[rev-vdW-DF2] TiNbN2 (P4/mmm): electronic density of states near the Fermi level (within about 0.2 eV) = 0.449 states/eV per atom, avg. Fermi velocity vF = 8.107 10⁵ m/s
[DFT-PBE] ordered Hf0.5Zr0.5Si2 (P2/c, No. 13), with the lattice vectors of HfTiSi4: calculated band gap = 0.00 eV
[PET-OMat-S (machine-learned potential)] SnPb2Se3 (P-3m1, No. 164): single-crystal elastic constant C44 = 37.44 GPa, Poisson's ratio (Voigt–Reuss–Hill average) = 0.280, aggregate compressional wave velocity VP = 3.213 km/s, transverse wave speed cT in a polycrystalline solid = 1.775 km/s, elastic-constant Debye temperature TD = 191.0 K
[DFT-PBE] NiCo2Fe (P4/mmm, No. 123): electronic density of states near the Fermi level (within about 0.2 eV) = 0.911 states/eV per atom, avg. Fermi velocity vF = 3.105 10⁵ m/s, spin polarization ratio near the Fermi energy = -65.90 %, highest spin magnetic moment among all atomic sites = 2.675 μB, directionally averaged bare plasma frequency = 6.253 eV, free-carrier plasma energy in the ab plane = 6.164 eV
[SevenNet-l3i5 (machine-learned potential)] IrPd2NiGe2 (P-4m2): formation energy from the elements = -0.39 eV atom⁻¹
[SCAN] CrYO4 (I41/a, No. 88), (001) biaxial strain, ε = +2%: magnetization M = 0.17 μB/atom
[GLLB-SC] BaSrHf2O6 (P4/mmm), +1.2% shear strain between [110] and [001] (remark: doubtful): hole effective mass mh* harmonically averaged over directions = 1.443 m0
[DFT (r2SCAN)] Ti2W3 (Fmmm): V/N = 16.0 Å^3/atom